{"formula": "Co4Ni", "sg": "C2/m", "xc": "MEAM (force field)", "remark": "without LO-TO splitting", "highest phonon wavenumber at q = 0 (without LO–TO splitting) [cm⁻¹]": 308}
{"formula": "intermetallic CaPd2Sn", "sg": "P63/mmc, No. 194", "xc": "SCAN+rVV10", "remark": "doubtful: it includes the strain energy of another functional's geometry", "enthalpy of formation [eV per atom]": -0.78}
{"formula": "intermetallic Pd2Au (001) surface", "sg": "C2/c, No. 15", "case": "t_film = 11.6 Å", "xc": "DFT-PBEsol", "surface energy per unit area [J m⁻²]": 1.36}
{"formula": "Pt10GeSi4", "sg": "C2/m, No. 12", "case": "Cu substituting for Pt (next to 1 Ge, 6 Pt and 3 Si), 10% Cu-doped", "xc": "r²SCAN+SOC", "DOS within ~0.4 eV of EF [states/eV per atom]": 0.285}
{"formula": "yttrium indium selenide Y4InSe3", "sg": "I4/mmm, No. 139", "case": "(100) slab, t_film = 14.5 Å", "xc": "hybrid DFT (HSE06)", "theoretical band-gap energy [eV]": 0.00}
{"formula": "MgAuSb", "sg": "F-43m", "case": "(110) surface, 11.4 Å film", "xc": "hybrid DFT (HSE06)", "electron work function [eV]": 4.16}
{"formula": "cubic InAs", "sg": "F-43m, No. 216", "case": "Hg substituting for In, substitution level 1/16", "xc": "DFT (LDA)", "remark": "doubtful: it includes the strain energy of another functional's geometry", "ΔE_sub [eV]": 1.02}
{"formula": "Sn6Si5C", "sg": "Cm, No. 8", "case": "P substituting for Si (site 5 of 5), substitution level 1/15", "xc": "DFT (LDA)", "DOS within ~0.4 eV of EF [states/eV per atom]": 0.186}
{"formula": "Zn4SeS2Te", "sg": "I-4, No. 82", "xc": "PBEsol+D3(BJ)+U", "effective mass of electrons [m_e]": 0.15}
{"formula": "scandium indium aluminum nitride Sc2InAlN4", "sg": "P4/mmm, No. 123", "case": "(110) slab, t_film = 4.4 Å", "xc": "hybrid DFT (HSE06)", "theoretical band-gap energy [eV]": 1.47}
{"formula": "KAg3ZrSeS3", "sg": "R3m, No. 160", "xc": "MACE-MPA-0+D3(BJ) (machine-learned potential)", "Debye temperature from elastic constants [K]": 160.3}
{"formula": "Pd3Au3Ga2", "sg": "P-62m", "case": "(10-10) surface, 12.2 Å film", "xc": "PET-MAD-S 1.6 (machine-learned potential)", "surface energy per unit area [J m⁻²]": 1.25}
{"formula": "rubidium selenide Rb2Se5", "sg": "C2/m, No. 12", "case": "(010) slab, t_film = 8.5 Å", "xc": "DFT (r2SCAN)", "electron affinity [eV]": 3.03}
{"formula": "Fe5Pt", "sg": "R-3m", "case": "(11-20) surface, 7.7 Å film", "xc": "DFT (r2SCAN)", "remark": "not the ground state", "DOS within ~0.2 eV of EF [states/eV per atom]": 0.593, "degree of spin polarisation around EF [%]": -49.18, "maximum local spin moment [μB]": 3.144}
{"formula": "Sn2BiSbSe5", "sg": "Cm, No. 8", "xc": "DFT-PBEsol", "incompressibility [GPa]": 40}
{"formula": "ScAu2Si", "sg": "Cmcm", "case": "(001) surface, 10.4 Å film", "xc": "hybrid DFT (HSE06)", "theoretical band-gap energy [eV]": 0.00}
{"formula": "lanthanum hafnium germanide LaHfGe3", "sg": "P63/mmc, No. 194", "xc": "PET-MAD-S 1.6 (machine-learned potential)", "Voigt–Reuss–Hill shear modulus [GPa]": 52.40, "Hill-averaged Young's modulus [GPa]": 130.9, "elastic stiffness c11 [GPa]": 177.5, "elastic stiffness c12 [GPa]": 57.38, "elastic stiffness c13 [GPa]": 44.24, "elastic stiffness c33 [GPa]": 142.4}
{"formula": "Th2Zn17-type Y2Fe17N3", "case": "neutral Fe vacancy defect (site 3 of 4), 44 atoms per supercell, pure elements as reference", "xc": "DFT (r2SCAN)", "E_form [eV]": 2.57}
{"formula": "BiInSe3", "sg": "Pnma", "case": "(100) surface, 4.9 Å film", "xc": "hybrid DFT (HSE06)", "surface energy per unit area [J m⁻²]": 0.19}
{"formula": "uranium copper arsenide U2Cu4As5", "sg": "I4/mmm, No. 139", "case": "(101) slab, t_film = 3.9 Å", "xc": "DFT (r2SCAN)", "remark": "doubtful", "surface energy per unit area [J m⁻²]": 0.95}
{"formula": "BaPtTe", "sg": "P63/mmc", "case": "(11-20) surface, 6.9 Å film", "xc": "HSE12", "theoretical direct gap Eg,dir [eV]": 1.303}
{"formula": "intermetallic Ba4ZnAl", "sg": "P4/mmm, No. 123", "case": "neutral Al antisite on the Zn site, 24 atoms per supercell, pure elements as reference", "xc": "optB88-vdW", "remark": "doubtful: it includes the strain energy of another functional's geometry", "E_form [eV]": 0.05}
{"formula": "strontium zinc oxide Sr2ZnO3", "sg": "Pnma, No. 62", "case": "Hg substituting for Zn, substitution level 1/8", "xc": "hybrid DFT (HSE06)", "unit cell dimension a [Å]": 7.310, "cell parameter along the b axis [Å]": 3.486, "unit-cell parameter c [Å]": 14.00, "mean dopant–neighbour distance over the 4 closest atoms [Å]": 2.230, "ΔV_atom/V_atom [%]": 1.584}
{"formula": "SiTe", "sg": "Cmc21, No. 36", "case": "atomically thin sheet, 3L", "xc": "rVV10", "ionisation energy [eV]": 4.58}
{"formula": "ZnSbI", "sg": "Cmcm", "xc": "PBEsol+D3(BJ)", "reciprocal of the direction-averaged inverse hole effective mass [m_e]": 0.204}
{"formula": "intermetallic BaAu", "sg": "Pnma, No. 62", "case": "Zn substituting for Au, substitution level 1/16", "xc": "hybrid DFT (HSE06)", "ΔE_sub [eV]": 1.04}
{"formula": "orthorhombic KCN (001) surface", "sg": "Pmmn, No. 59", "case": "t_film = 10.5 Å", "xc": "hybrid DFT (HSE06)", "electron affinity [eV]": 0.97}
{"formula": "Rb4K2Fe2O5", "sg": "Cm", "xc": "hybrid DFT (HSE06)", "theoretical largest energy gap near the Fermi level [eV]": 2.727, "theoretical E_LUMO − E_HOMO [eV]": 2.727, "maximum local spin moment [μB]": 3.353}
{"formula": "chromium nitride Cr3N", "sg": "P312, No. 149", "case": "neutral Cr vacancy defect, 24 atoms/cell", "xc": "r²SCAN+rVV10", "DOS within ~0.4 eV of EF [states/eV per atom]": 0.934}
{"formula": "Fe4ZnGa", "sg": "C2/m", "case": "(110) surface, 14.0 Å film", "xc": "DFT (r2SCAN)", "average distance from each atom to its closest neighbor [Å]": 2.444, "film thickness measured between the outermost atomic centers [Å]": 12.68, "shortest interatomic distance [Å]": 2.351}
{"formula": "intermetallic SrRh2Sn2", "sg": "Cmme, No. 67", "case": "Bi substituting for Sn (5-fold site), substitution level 1/12", "xc": "DFT (r2SCAN)", "ΔE_sub [eV]": 0.61}
{"formula": "La3AgO6", "sg": "P2/m", "case": "(110) surface, 9.5 Å film", "xc": "hybrid DFT (HSE06)", "electron affinity [eV]": 3.79}